Computed values

C6 Hf2 Nb3 Ti1 [C2/m]
functional: N12
remark: doubtful: it includes the strain energy of another functional's geometry
heat of formation: -0.77 eV atom⁻¹

Pd1 S8 Ti4 [I-4m2], (001) surface plane, slab thickness = 9.9 Å
functional: PBEsol
surface energy γ: 0.36 J/m2

N3 Ti4 [Cmmm]
functional: r2SCAN+SOC
density of states within about 0.4 eV of the Fermi energy: 0.480 states/eV per atom

Pb3CdSeTe3 [Cm]
functional: SevenNet-l3i5 (machine-learned potential)
Voigt–Reuss–Hill shear modulus: 17.36 GPa
Young's modulus (Voigt–Reuss–Hill average): 45.32 GPa
ν_VRH: 0.306
speed of sound (longitudinal, polycrystalline): 2.839 km s⁻¹
polycrystalline shear wave velocity: 1.502 km s⁻¹
elastic-constant Debye temperature TD: 157.0 K